RPBE on r2SCAN geometries predicts that Pt substituted at the Ir position in non-crystalline Ir45Ta55 (site-averaged) (remark: not checked against measurements; a learned potential made the glass; only 2 sites gave a value; sites were chosen for an easy hop of the host's atom) has an E_bind to an adjacent Ir vacancy (> 0 for attraction) of 0.06 eV and an Em into a neighbouring V_Ir of 0.87 eV.